Formula  Symmetry  System  Method  Remark  Result
gas-phase dissociative ionization e⁻ + ZrCl2(OiPr) → ZrCl2⁺ + OiPr + 2 e⁻  -  -  CCSD(T)//ωB97X-D3(BJ)  not checked against measurements  thermodynamic threshold (T = 0 K) 12.79 eV
reaction ScCp3* → ScCp2* + (Cp)* on Al/Sc-terminated Al3Sc(111) precovered with 6.9 CH3 per nm²  -  slab area 2.03 × 10⁻¹⁴ cm² per cell  r²SCAN+rVV10//rev-vdW-DF2  the same calculation in rev-vdW-DF2 missed its lab check on clean surfaces' barriers; the surface itself rearranges; the layer rearranges into a higher form than its reference, and a lower one may exist; any barrier to entering the layer is left out; only an estimate, as no saddle converged  transition-state energy relative to the gas-phase reactant 0.25 eV
alpha-Al2O3  -  W on the Al site (W_Al), N↑ − N↓ equivalent to 0 μB at q = +3 and 1 μB at q = +2  HISS  a lower state was found; such values missed their lab check  relaxation energy in charge state +3, from the equilibrium geometry of charge state +2 1.30 eV; Huang–Rhys factor S for relaxation in charge state +3 from the geometry of charge state +2 16; effective phonon energy at charge +3, +3/+2 configuration coordinate 73 meV; relaxation energy in charge state +2, from the equilibrium geometry of charge state +3 1.33 eV; Huang–Rhys factor S for relaxation in charge state +2 from the geometry of charge state +3 17; effective phonon energy at charge +2, +3/+2 configuration coordinate 72 meV
a-SiO2 at a surface coverage of 4.1 OH/nm²  -  reaction O-H* + O-Ta(OEt)4* → (O)2Ta(OEt)3* + EtOH (later ligand exchange; following O-H* + Ta(OEt)5 → O-Ta(OEt)4* + EtOH; the grafted Ta is bonded to one O and one OH of the surface), simulation box cross-sectional area: 1.45 nm2  transition-state theory on r²SCAN+rVV10  this method missed its lab check on barriers; one patch of a glass that a learned potential made; the products lie above the transition state  log₁₀(k/s⁻¹) for barrier crossing at 100 °C 10.0; log₁₀(k/s⁻¹) for barrier crossing at 200 °C 10.7; log₁₀(k/s⁻¹) for barrier crossing at 300 °C 11.1; log₁₀(k/s⁻¹) for barrier crossing at 400 °C 11.4
a-In-Ga-O (cation ratio In:Ga = 2:1)  -  O atom (bonded to 3 In; 3.88 Å from the defect) at interstitial H (charge +1; as a hydroxyl; nearest metals In at 2.5 Å, In at 2.5 Å, In at 2.6 Å, In at 2.9 Å and Ga at 3.0 Å)  HSE06 on r²SCAN geometries  such values missed their lab check; a learned potential made the glass  nuclear quadrupole coupling constant C_Q of ¹⁷O 4.65 MHz
H3O⁺-mediated Si–O bond hydrolysis in Si(OH)3–OSi(OSiH3)3 (SiO2 cluster model) in aqueous solution  -  1 M etchant, 3 more waters treated explicitly, associative channel  LC-ωPBE-D3(BJ)/SMD//B3LYP-D4  this method missed its lab check; probably too high, as the hydronium must stay beside the bond  overall free-energy barrier ΔG‡ (25 °C, largest climb from the reactants or any earlier minimum) 87.4 kJ mol⁻¹; log₁₀(k_TST/s⁻¹) per bond (25 °C, [etchant] = 1 M) -2.5
P42/nmc tetragonal Hf0.5Zr0.5O2, Er on 6.25% of cation sites, compensating O vacancies on 1.56% of O sites  -  film constrained in plane to the (001) net of the polar phase, biaxially strained by -2%, own lowest-energy orientation, alloy modeled by one Hf15Zr15Er2O63 SQS  GGA-PBEsol  the same calculation in r2SCAN+rVV10 missed its lab check  energy relative to the polar orthorhombic Pca2_1 film 8.5 meV per formula unit
Si₂=N• dangling bond with added F near the polar-face Si3N4/Al0.25Ga0.75N interface  -  1.8 Å inside the a-Si3N4 layer, measured from interface 2 with the N-face (000-1) of Al0.25Ga0.75N  r2SCAN meta-GGA  one site in one model; the site was built around H, so may be tight; a lower structure may be missing; the passivant doesn't stay bonded at the defect; the defect moves or rebonds away from this site; not checked against measurements  binding energy relative to an isolated F atom with the Fermi level at midgap of Al0.25Ga0.75N (positive = bound) 2.72 eV; F removal energy referenced to the free atom at EF = Ev + Eg of Al0.25Ga0.75N (positive if bound) 4.17 eV
amorphous In-Ga-Zn oxide (In:Ga:Zn = 3:2:1)  -  In atom (neighbours O at 2.14, 2.14, 2.15, 2.40 and 2.49 Å; H at 1.80 Å; nearest metal In at 3.16 Å; 1.8 Å from the defect) at an O vacancy holding one H (charge +1; as H on metal; the missing O was bonded to 3 In; nearest metals In at 2.0 Å, In at 2.5 Å, In at 3.2 Å, In at 3.3 Å and Ga at 3.5 Å)  r2SCAN meta-GGA  not checked against measurements; a learned potential made the glass; without the cell's charged background, about 0.2 eV higher per unit of positive charge; with the core hole its sign may differ  In 1s BE shift (initial state only) vs. mean In BE of the defect-free film 0.18 eV; initial-state In 1s core-level shift (CLS) from the same atom's binding energy in the pristine structure 0.34 eV
interstitial H in amorphous Al-Sn-Zn oxide (Al:Sn:Zn = 1:2:4)  -  -  HSE06 (relaxed in HSE06)  a learned potential made the glass; not checked against measurements; the RPA puts such levels lower in energy  RMS deviation of the transition level E(+1/-1) from its site average (only the hydride considered at q = -1) 0.25 eV
SiH3SiH2SiH2 adsorbed on the Si-terminated NbSi2(10-12) surface pre-covered by 5.2 I nm⁻²  -  slab area 1.53 × 10⁻¹⁴ cm² per cell  optB88-vdW//rev-vdW-DF2  the same calculation in rev-vdW-DF2 missed its lab check on clean surfaces; the layer rearranges into a higher form than its reference, and a lower one may exist; an adsorbed state may be short-lived  change in adsorption energy relative to the clean surface (positive = weaker binding) 0.60 eV
amorphous 2:3:1 indium-gallium-zinc oxide  -  Ga atom (bonded to 4 O; 3.96 Å from the defect) at interstitial H (charge -1; as a hydroxyl; nearest metals Ga at 2.5 Å, In at 2.7 Å, In at 2.8 Å, In at 3.0 Å and Ga at 3.0 Å)  LAK on r²SCAN geometries  such values missed their lab check; a learned potential made the glass; it may ionize in a larger cell; metals trap two of the electrons, and in HSE06 such forms are almost never as stable as charge +1  gallium-71 quadrupolar coupling C_Q 17.5 MHz
hydroxylated monoclinic HfO2(-111), with 2.3 terminal OH, 2.3 bridging OH and 2.3 H2O per nm²  -  surface Hf atom (bonded to 6 O, and to S of the adsorbate; 2.0 Å below the adsorbate-free surface's top heavy atom) beside intact adsorbed EtSH, coverage 0.76 per nm²  PBEsol ΔSCF on r²SCAN+rVV10 geometries  its lab check passed, but had no case like this; its calibration, in a metal, may not carry over; less sure for a transition metal in a compound  Hf 4f7/2 binding energy (referenced to the vacuum level of the adsorbate-free surface, calibrated to one measured line) 20.68 eV
monoclinic ZrO2  P21/c  S on O's site, charge -1, spin 1/2, on the O site with 3 Zr at a mean 2.09 Å, about C1 symmetry, nucleus: Zr with 7 O at 2.07 to 2.28 Å, 3.17 Å from the atom with the most spin  r²SCAN on HSE06 geometries  not checked against measurements  quadrupolar coupling constant of ⁹¹Zr -9.42 MHz
AuAl2  Fm-3m  vacancy-mediated In diffusion, substitutional on the Al site, paired with V_Al  r2SCAN meta-GGA  not checked against measurements; activation energies built on it missed their lab check  3D migration barrier 1.10 eV; E_saddle,max (solute hops) − E_min (solute–vacancy pair) 0.84 eV
OH-terminated amorphous InGaZnO4 (6.9 OH nm⁻²)  -  band of the In-O stretch of OH bonded to Ga and In (mixed with the bend of OH bonded to Ga and In; one mode per cell) at the reacting site before the step O-H* + O-AlCl2* → (O)2AlCl* + HCl (earlier: AlCl3 monomer binds at O-H and loses Cl as HCl), computational cell 1.2 nm² in area  GGA-PBEsol  not checked against measurements; one small patch, and a learned potential made the glass; other bonds also changed, which the equation doesn't show; less sure, as it couples to atoms that were held; rough, from few k-points  IR band intensity per simulation cell (sum over both field directions parallel to the surface) 120 km/mol
intermediate along the hydrolytic pathway breaking the Ge-Si bond of GeH2(OH)-SiH3 (cluster model for SiGe) by water, aided by H3PO4, in aqueous medium  -  3 further explicit waters, etchant at 1 mol/L, direct path with no adduct; at this point: with the bond broken and a new group on the center  B3LYP-D4/C-PCM  -  Ge–Si distance to the leaving group 6.265 Å
clean (110) surface of In0.5Ga0.5As  -  recoil ejection of As from the surface, As launched straight out along the surface normal, E_recoil = 7.593 eV, 2×As-Ga + 1×As-In bonds, 0.18 Å under the highest atom, A = 1.46 nm², T = 0 K, one run  r²SCAN molecular dynamics  -  ΔE_pot(t = 13.38 fs) 0.83 eV; ΔE_pot(t = 24.6 fs) 2.06 eV; ΔE_pot(t = 40.1 fs) 3.48 eV; ΔE_pot(t = 58.76 fs) 4.42 eV; ΔE_pot(t = 80.89 fs) 4.91 eV; ΔE_pot(t = 106.05 fs) 5.22 eV
MgO  Fm-3m  diffusion of interstitial Au, path: the lowest for long-range travel, charge -1  r2SCAN meta-GGA  a rival form or path lies close; not checked against measurements  migration energy Em at ΔV/V0 = -1.5% (hydrostatic) 1.011 eV; migration energy Em at ΔV/V0 = +1.5% (hydrostatic) 0.971 eV; migration energy at -2% biaxial strain in the (001) plane for the most favorable orientation 0.879 eV; migration energy at +2% biaxial strain in the (001) plane for the most favorable orientation 0.828 eV; Em under [110] uniaxial stress at -1% strain (most favourable orientation) 1.011 eV; Em under [110] uniaxial stress at +1% strain (most favourable orientation) 0.886 eV
clean Co(0001)  -  surface Co atom (bonded to 9 Co, and to C of the adsorbate; level with the adsorbate-free surface's top heavy atom; one of 2 alike) beside intact adsorbed Mo(C6H6)2, adsorbed at an areal density of 1.19/nm²  PBEsol ΔSCF on r²SCAN+rVV10 geometries  its lab check passed, but had no case like this; partly dissociated, with a bond stretched by over 18%; about the mean of a spin-split line  ΔEB(Co 2p3/2) relative to the substrate line -0.17 eV
O2 adsorbed on β-Si3N4(10-10) with 4.5 NH2 and 4.5 NH per nm²  -  coverage 0.76 per nm², reacted: split into O (on Si) and NOH2 (with NH2 from the surface, unbound), 1 O-O bond opened  ωB97M-V//r²SCAN+rVV10  not checked against measurements; other products may be lower  reactive adsorption energy E_ads vs. gas-phase adsorbate (more negative = stronger binding) 0.24 eV
TiSi  Pnma  Ca on the Ti site (Ca_Ti)  r2SCAN meta-GGA  not checked against measurements  Ca impurity formation energy, referenced to bulk Ca and bulk Ti 2.50 eV
3R-MoS2  -  interstitial Mn atom (Mn_i)  DD-RSH-CAM  a lower state may be missing; a less sure level; may be too deep; less sure for a partly filled d or f shell; this method missed its lab check  (+2/+1) thermodynamic transition level above the valence band edge 0.94 eV; (+2/+1) thermodynamic transition level below the conduction band edge 0.38 eV; (+1/0) thermodynamic transition level above the valence band edge 1.21 eV; donor ionization energy (+1/0) 0.11 eV
Sn_Si defect 0.5 Å beneath the Si/Ti-terminated (131) surface of C54 TiSi2  -  indexed with a < b < c  r²SCAN+rVV10 on rescaled rev-vdW-DF2 geometries  the same calculation in rev-vdW-DF2 missed its lab check on pure metals  ΔE_sub for host + α-Sn(s) → Sn-substituted host + Si(s) 0.35 eV; ΔE_seg (this site minus the equivalent site at 4.6 Å depth) -1.00 eV
CH3C(CH)NCCHN(ads) → CH2C(CH)NCCHN(ads) + H(ads) on CoSi2(110) with mixed Co/Si termination  -  -  RPBE//rev-vdW-DF2  -  energy barrier for the surface reaction from the adsorbed initial state 1.25 eV
Si0.5Ge0.5(100)-(2×1), with one H on each dimer atom  -  band of the scissor of CH2 bonded to C and N (mixed with the antisymmetric deformation of CH3 bonded to C; 2 modes per cell) at the reacting site after the step Si-H* + Hf(NEtMe)4 → Si-Hf(NEtMe)3* + HNEtMe, 1.2 nm² cell  r²SCAN+rVV10  not checked against measurements; one random arrangement of the alloy; the product may have lower forms  integrated IR absorption intensity per cell, polarised along the surface normal 0.3 km/mol
KNbO3 crystallized in a perovskite lattice  -  (111) film biaxially strained by -2%, R3m structure, pseudo-cubic cell with a ≤ b ≤ c, single domain, clamped at constant strain, 0 K  GGA-PBEsol  the same calculation in r2SCAN+rVV10 missed its lab check; the cell is polar, so this may be a frozen ferroelectric's response  Tr(ε_static)/3 56.1; static relative permittivity along the film normal 42.8; static k-value in the a direction 56.1; static dielectric constant along b 56.1; static dielectric constant along c 56.1
Ru2Al3  I4/mmm  interstitial He atom (He_i), other low-energy He position, 1 Al + 1 Ru coordination, distance to nearest ideal Al site 1.14 Å  RPBE on rescaled r²SCAN geometries  not checked against measurements  ZPE-uncorrected site energy measured from the r2SCAN-preferred helium site (2-fold coordinated by ruthenium) 0.11 eV
the reaction Hf(N(CH3)2)3(Cp)* + H* → Hf(N(CH3)2)3* + CpH* on Si-terminated HfSi(210) (axes b < c < a)  -  -  harmonic transition-state theory on rev-vdW-DF2  this method missed its lab check on barriers; the path may rise further; only an estimate, as no saddle converged  log10 of the forward rate coefficient in s⁻¹ per surface site at 200 °C, for unit coverages of the reactants 6.1; log10 of the forward rate coefficient in s⁻¹ per surface site at 300 °C, for unit coverages of the reactants 7.2; log10 of the forward rate coefficient in s⁻¹ per surface site at 400 °C, for unit coverages of the reactants 8.0; log10 of the reverse rate constant in s⁻¹ at 300 °C, per site at unit coverages 0.1
H at the Σ5 (310)[001] symmetric tilt grain boundary in fcc Al  -  one solute atom per 1.01 nm²  r2SCAN meta-GGA  this method missed its lab check  E_seg,min (from a bulk Al interstitial site, negative if bound) -0.37 eV
CdS  P63mc  wurtzite phase, under pure shear stress on the (0001) plane in the [1-100] direction  r2SCAN meta-GGA  -  ΔV/V0 at shear strain γ = 21% -2.3 %; ΔV/V0 at shear strain γ = 24.5% -3.3 %; ΔV/V0 at shear strain γ = 28% -4.4 %; ΔV/V0 at shear strain γ = 31.5% -5.7 %; ΔV/V0 at shear strain γ = 35% -6.9 %
amorphous Ga-Zn oxide (Ga:Zn = 5:1)  -  H that isn't a hydroxyl's at an O vacancy holding one H (charge 0; with one electron trapped on metals)  LAK on r²SCAN geometries  not checked against measurements; a learned potential made the glass; such forms are almost never the stable ones; some sites may ionize in a larger cell; some sites aren't minima in HSE06  A_iso, ¹H (mean, 8 sites bonded to 1 Ga and 1 Zn) 101 MHz